MgRhIrO6 [P-31c] was studied in DFT (r2SCAN), where its volume per atom equals 10 Å³/atom.
Ag8SeS2 [C2/m] was studied in DFT (r2SCAN), where its volume per atom equals 20 Å³/atom.
Within DFT (r2SCAN), SmGdO2Se [P3m1] is found to have a volume per atom of 18 Å³/atom.
Gd3AcV4O16 [C222] was studied in DFT (r2SCAN), where its volume per atom equals 14 Å³/atom.
La8SiBi3Te4 [R-3m] was studied in r2SCAN+rVV10, where its volume per atom equals 34 Å³/atom.
Mn4Fe2SnSi [P-4m2] was studied in DFT (r2SCAN), where its volume per atom equals 14 Å³/atom.
Within r2SCAN+U+rVV10, CsTlNiBr4 [P21/m] is found to have a volume per atom of 33 Å³/atom.
La6Mg2FeCo [R3m] was studied in DFT (r2SCAN), where its volume per atom equals 31 Å³/atom.
Rh5Pt7 [C2/m] was studied in DFT (r2SCAN), where its volume per atom equals 15 Å³/atom.
Within r2SCAN+rVV10, AcNb6Cl18 [R-3] is found to have a volume per atom of 26 Å³/atom.
ThGeS4 [I41/amd] was studied in r2SCAN+rVV10, where its volume per atom equals 26 Å³/atom.
MnIn12 [Im-3] was studied in DFT (r2SCAN), where its volume per atom equals 25 Å³/atom.
Within DFT (r2SCAN), ScHfPd2 [Fm-3m] is found to have a volume per atom of 18 Å³/atom.
Within DFT (r2SCAN), Rb2Ba2UO6 [C2/m] is found to have a volume per atom of 22 Å³/atom.
In2Bi [Fmmm] was studied in r2SCAN+rVV10, where its volume per atom equals 28 Å³/atom.
Within DFT (r2SCAN), Ca3Au2 [P4/mbm] is found to have a volume per atom of 27 Å³/atom.
Within DFT (r2SCAN), AgGaAl [I4mm] is found to have a volume per atom of 17 Å³/atom.
ZrCoNi2 [P4/mmm] was studied in DFT (r2SCAN), where its volume per atom equals 13 Å³/atom.
Tl3In3GeBr8 [R-3m] was studied in r2SCAN+rVV10, where its volume per atom equals 37 Å³/atom.
Within r2SCAN+rVV10, Tl3Br5Cl [C2/m] is found to have a volume per atom of 33 Å³/atom.
Within DFT (r2SCAN), Eu3MoO6 [R-3] is found to have a volume per atom of 15 Å³/atom.
Within DFT (r2SCAN), Mg2PtZn3 [R-3m] is found to have a volume per atom of 16 Å³/atom.
Dy2Co12P7 [P-6] was studied in DFT (r2SCAN), where its volume per atom equals 12 Å³/atom.
Within DFT (r2SCAN), TiFe4Al8 [I4/mmm] is found to have a volume per atom of 14 Å³/atom.
Within DFT (r2SCAN), Ca2MnPd3Sb4 [P-4m2] is found to have a volume per atom of 23 Å³/atom.
Zr2RhPt [Amm2] was studied in DFT (r2SCAN), where its volume per atom equals 19 Å³/atom.
Within DFT (r2SCAN), MgNi2Ir [Cmmm] is found to have a volume per atom of 13 Å³/atom.
Within DFT (r2SCAN), Nd5Ru19P12 [P-62m] is found to have a volume per atom of 15 Å³/atom.
Within DFT (r2SCAN), Bi2PdAuO6 [P2_1/c] is found to have a volume per atom of 14 Å³/atom.
NbV2Fe3 [P4/mmm] was studied in DFT (r2SCAN), where its volume per atom equals 13 Å³/atom.
Pt2AuB [R-3m] was studied in DFT (r2SCAN), where its volume per atom equals 14 Å³/atom.
Within DFT (r2SCAN), CuMoO4 [P-1] is found to have a volume per atom of 13 Å³/atom.